Q: What does LDA give for a (110)-oriented intermetallic TiRhCoSn surface [F-43m] (8.7 Å film) (remark: not the ground state)?
A: The calculated band gap is 0.00 eV.

Q: What does LDA give for a (100)-oriented film of palladium gold tin antimonide (PdAuSn6Sb2) (about 12 Å thick (on the ordered crystal's own axes), with Bi for the outermost Sn)?
A: The work function is 4.45 eV.

Q: What does PBEsol give for InAuSSe [Cm]?
A: The bulk modulus is 49 GPa.

Q: What does LDA+U give for PuOI [P4/nmm]?
A: The net magnetic moment is 1.67 μB per atom.

Q: What does r2SCAN give for a (110)-oriented intermetallic Ir2CuZn surface [P4mm] (5.7 Å film)?
A: The surface energy is 2.38 J/m².

Task: estimate the r2SCAN result for Ge substituting for P (site 2 of 2) in GaAl5P3Sb3 [Pmm2] (1 in 6).
Answer: lattice constant a 4.045 Å, lattice constant b 12.51 Å, lattice constant c 5.872 Å, mean distance from the doped site to its 4 nearest neighbours 2.445 Å and change in volume per atom 0.896 %

Task: estimate the r2SCAN result for a 2D slab of zirconium niobium selenide (ZrNbSe4) [P2/m] (1 layer) (remark: doubtful).
Answer: work function 5.17 eV

Task: estimate the HSE06 result for a (010) film of Ti4Fe2As3 (about 11 Å thick ({10-10} on the underlying hexagonal axes), with Nb for the outermost Ti).
Answer: calculated band gap 0.00 eV

Q: What does PBEsol give for Hf5Sn3B4N4 [Cm]?
A: The density of states within about 0.4 eV of the Fermi level is 0.261 states/eV per atom.

Q: What does PBEsol give for ordered PdIn0.75Al0.25 [P4/mmm]?
A: The bulk modulus is 144 GPa.

Task: estimate the optB88-vdW result for intermetallic Nb2VIr5 [Amm2] (remark: doubtful: it includes the strain energy of another functional's geometry).
Answer: energy of mixing from V3Ir5 and Nb3Ir5 in the Amm2 structure -23.22 meV/atom

Task: estimate the r2SCAN+SOC result for niobium telluride (NbTe5) [Cmcm].
Answer: calculated band gap 0.00 eV

Q: What does vdW-DF3-opt1 give for a (100)-oriented intermetallic Pd2CuIn surface [I4/mmm] (4.1 Å film) (remark: doubtful)?
A: The density of states within about 0.2 eV of the Fermi level is 0.400 states/eV per atom.

Task: estimate the r2SCAN+D3(BJ)-ATM result for the (001) surface of Cs3H2F [Immm] (13.0 Å film).
Answer: ionization potential 3.10 eV

Q: What does SG4 give for SnAgSiAs3 [P1] (remark: doubtful: it includes the strain energy of another functional's geometry)?
A: The energy of mixing from AgSn2As3 and AgSi2As3 in the Cc structure is -0.874 meV/atom.

Q: What does optB88-vdW give for the (100) surface of LaZnRhGe2 [I-4m2] (8.3 Å film)?
A: The work function is 3.66 eV.

Task: estimate the PBEsol result for a (110) film of Zr4N (about 11 Å thick, with Ti for the outermost Zr).
Answer: density of states within about 0.2 eV of the Fermi level 1.029 states/eV per atom, spin polarisation near the Fermi level 15.41 % and largest spin moment on one atom 0.541 μB

Q: What does PBEsol give for sulfur incorporated on the phosphorus sublattice (SP) (site 2 of 2) in Ga6P5As [P31m] (1 in 15) (remark: doubtful)?
A: The substitution energy is 0.33 eV.

Task: estimate the r2SCAN result for Al5P4Sb [Cm].
Answer: lattice constant a 6.869 Å, lattice constant b 3.966 Å and lattice constant c 16.41 Å

Task: estimate the MACE-MPA-0 (machine-learned potential) result for intermetallic HfTiTaPd [P4mm].
Answer: volume 17.8 Å³ per atom

Task: estimate the PET-OMat-S (machine-learned potential) result for a (10-10)-oriented intermetallic Fe2PtNi surface [R-3m] (5.3 Å film).
Answer: surface energy 2.09 J/m²

Task: estimate the SCAN0 result for MgSO4 [F-43m].
Answer: median energy of the optical transitions 16.48 eV

Q: What does HSE03 give for intermetallic YIrGa [Pnma]?
A: The density of states within about 0.4 eV of the Fermi level is 0.518 states/eV per atom.

Q: What does r2SCAN give for aluminum incorporated on the gallium sublattice (AlGa) in intermetallic MgAu2Ga [P6_3/mmc] (1 in 8)?
A: The substitution energy is -0.41 eV.